{"formula": "amorphous HfO2 surface bearing 6.7 OH groups per nm²", "case": "reaction C2H3O2* + H2O → AcOH + OH* at a full inhibitor layer of acetic acid (bound by AcOH + OH* → C2H3O2* + H2O; 6.7 per nm²), A = 1.19 nm², P = 10 Pa", "xc": "transition-state theory on r2SCAN+rVV10", "remark": "this method missed its lab check on layers' densities and losses; one patch of a glass that a learned potential made; with estimated vibrations", "Arrhenius desorption energy E_des of the gaseous product, T = 250 °C [eV]": 0.70, "log10 of the product desorption prefactor in s⁻¹ (250 °C)": 17.1, "lg(k_des/s⁻¹) for gaseous product desorption, T = 250 °C": 10.4}